First-principles data

1. gaseous BCl3(PMe3)⁺, doublet, in loosely held pieces, cation of: trichloro(trimethylphosphine)boron: ωB97X-D3(BJ) shortest boron–chlorine distance 1.713 Å, B–P distance 4.283 Å